r2SCAN+U predicts that Fe<sub>2</sub>O<sub>4</sub>Sr (Cmcm, No. 63) has a max. atomic moment of 3.89 Bohr magnetons, a μ<sub>0M</sub> of 0.00 T and a min(E<sub>non</sub>-FM) − E<sub>FM</sub> of -94 meV per magnetic atom.
r2SCAN+rVV10 gives Cs2PtP2 (Cmcm) a net magnetic moment μ of 0.00 Bohr magnetons per atom.
r2SCAN+rVV10 gives FeMoF6 (R-3) a mass density of 4.37 g/cc, an energy relative to competing phases of -38 meV/atom and an atomisation energy per atom of 4.69 eV/atom.
DFT-r2SCAN predicts that BeCrMnO<sub>4</sub> (Pnma, No. 62) has a max. atomic moment of 3.25 Bohr magnetons, a μ<sub>0M</sub> of 0.00 T and a min(E<sub>non</sub>-FM) − E<sub>FM</sub> of -35 meV per magnetic atom.
HSE06+D3 predicts that PbO2 (P-3m1) has a net magnetic moment μ of 0.00 Bohr magnetons per atom.
DFT-HSE06 gives Ba2CaWO6 (I4/m) a formation energy from the elements of -2.85 eV/atom.
r2SCAN+rVV10 predicts that Br<sub>5</sub>Cs<sub>3</sub>Cu<sub>2</sub> (Cmcm, No. 63) has a formation energy from the elements of -1.37 eV/atom.
DFT-r2SCAN gives HoInNi (P-62m, No. 189) a mass density of 9.57 g/cc, an energy relative to competing phases of 5 meV/atom and a density of states at the Fermi energy of 0.87 per eV per atom.